With DFT-r2SCAN, we obtain for SrAu2GaAl in P4/nmm a density of states at the Fermi level with spin-orbit coupling of 0.45 per eV per atom.
Calculations on Nb3WMn8 in P3m1 with DFT-r2SCAN yield a density of states at the Fermi level with spin-orbit coupling of 0.65 per eV per atom and an atomization energy per atom with SOC of 4.39 eV per atom.
With DFT-r2SCAN, we obtain for Ti6Ir7Ga16 in Fm-3m a density of states at the Fermi level with spin-orbit coupling of 0.43 per eV per atom.
Calculations on SrNiIrSi2 in I-4m2 with DFT-r2SCAN yield a density of states at the Fermi level with spin-orbit coupling of 0.47 per eV per atom.